Calculated properties

- CeOI2 in #160: r²SCAN+rVV10 electron affinity of the monolayer 5.56 eV, monolayer thickness between outermost atomic centers 4.73 Å, relaxation strain of the exfoliated layer 0.0 %, interlayer d-spacing of the bulk 8.14 Å, shortest interlayer contact 4.11 Å
- corundum (Al2O3), F on the O site neighboring an Al vacancy: PBE0 (remark: the host may rearrange around F_O–v_Al(+1); v_Al can rearrange into a lower defect) binding energy E_b for F(O)^+1 + V(Al)^0 ⇌ (F(O)-V(Al))^+1 (energy released on pairing) 1.17 eV
- Ga3AlP4 in I-42m, Si on Al's site, in the growth that favours it most: r²SCAN with HSE06 band edges E_f(q = +1, E_F = E_VBM) -1.02 eV, E_f(q = 0, E_F = E_VBM) 1.22 eV, E_f(q = -1, E_F = E_VBM) 3.86 eV
- zinc-blende GaAs in F-43m, Cr on Ga's site: r²SCAN with HSE06 band edges emission FWHM at 300 K for hole capture in charge state -1 0.19 eV
- GaAl2As3 in #9, C on the As site, 4a site at x = 0.37, y = 0.25, z = 0.63, growth conditions giving the lowest defect formation energy: r²SCAN with HSE06 band edges defect formation energy at mid-gap 1.05 eV
- Mg2CdO3(10-11) surface in #164, outermost layer a half-occupied layer of O, subsurface Mg, O and Mg, from the bulk band edges: r2SCAN conduction band minimum below the vacuum level 3.1 eV
- Sr3GeO5 in #130, As on the Ge site: HSE06 trap level E_t − E_v (-1/+1) 3.24 eV, trap depth E_c − E_t (-1/+1) 1.39 eV
- La3MgAlS7 in P63, (10-10) surface, ending in S over S and La: r2SCAN surface energy per unit area 0.8 J m⁻²
- beta-Ca3N2, interstitial H atom: HSE06 (remark: further charges may be stable) trap level E_t − E_v (-1/+1) 1.67 eV, trap depth E_c − E_t (-1/+1) 0.05 eV
- HfSiO4 in #141, F on the O site neighboring Ti on the Hf site: PBE0 trap level E_t − E_v (0/+1) 3.63 eV, trap level E_t − E_v (-1/0) 6.22 eV, trap level E_t − E_v (-3/-1) 7.03 eV
- defect chalcopyrite ZnAl2Te4(103) surface, outermost layer a half-occupied layer of Al, subsurface Te and Zn and, on the other side, outermost layer a half-occupied layer of Al, subsurface Te and Al: r²SCAN+rVV10 surface energy averaged over both terminations 0.63 J m⁻², average tensile surface stress (τ_11 + τ_22)/2 0.1 N/m
- La3Au4Ge4(001) surface in #71, outermost layer LaGe2, subsurface La: r2SCAN WF 4.0 eV